First-principles data

## ZrIr2Ga (space group I4/mmm, #139), at the lattice parameters of TiIr2Ga
MACE-MPA-0 (machine-learned potential) results
remark: without LO-TO splitting
highest zone-center phonon frequency: 274 cm⁻¹

## IrRuCu2Al4 (space group P3m1, #156)
r2SCAN+SOC results
theoretical band gap: 0.00 eV

## Mg3Pd3In (space group R-3m, #166)
GGA-PBEsol results
remark: without LO-TO splitting
highest zone-center phonon frequency: 296 cm⁻¹

## bismuth niobate (space group C2/c, #15), biaxially strained by -1% in the (001) plane
r2SCAN meta-GGA results
energy relative to the unstrained cell: 1.374 meV/atom
mean in-plane stress, positive in tension: -1.710 GPa

## MoAlB4 (space group Immm, #71)
GGA-PBEsol results
lowest optical phonon at the zone centre (negative if imaginary): 197.4 cm⁻¹
electron-phonon coupling constant λ: 0.828
electrons' mean free path at 300 K: 3.893 nm

## NbV5Sn2 (space group P-4m2, #115)
PET-OMat-S (machine-learned potential) results
remark: without LO-TO splitting
highest zone-center phonon frequency: 253 cm⁻¹

## V2N (space group Pnnm)
PET-OMat-S (machine-learned potential) results
bulk modulus: 247 GPa

## PtCoGeSi (space group Pmn21, #31)
GGA-PBEsol results
resistivity at 300 K: 26.8 μΩ cm